galena (PbS) [Fm-3m], -0.5% biaxial strain in the (001) plane
functional: PBE
strain energy per atom: 0.610 meV/atom
average in-plane stress (tensile positive): -0.708 GPa

GeSi3 [C2/m], -0.75% uniaxial strain along [100]
functional: MACE-MPA-0 (machine-learned potential)
strain energy per atom: 0.537 meV/atom
uniaxial stress (tension positive): -1.088 GPa

orthorhombic NiGe [Pnma], -0.75% biaxial strain in the (001) plane
functional: PET-OMAD-S (machine-learned potential)
strain energy per atom: 0.911 meV/atom
average in-plane stress (tensile positive): -1.470 GPa

monoclinic CsLuS2O8 [C2/m, #12], (100) biaxial strain, ε = +1%
functional: MACE-MPA-0+D3(BJ) (machine-learned potential)
strain energy per atom: 0.633 meV/atom
average in-plane stress (tensile positive): 0.548 GPa